Within DFT-PBEsol, BaSrIrAl in Cm, #8 is found to have a calculated band gap of 0.0 eV.

Within N12-SX, a (100) slab of CsLiCdTe₂ in I4̄m2, #119 (film 4.6 angstroms in thickness) is found to have a calculated band gap of 2.8 eV.

A (010) slab of Ca₃Pt₄Si₂ in C2/m, #12 (film 8.5 angstroms in thickness) was studied in hybrid DFT (HSE06), where its calculated band gap equals 0.0 eV.

The (110) surface of Ir3Pt in P4/mmm (7.7 Å film) was studied in DFT-PBEsol, where its calculated band gap equals 0.0 eV.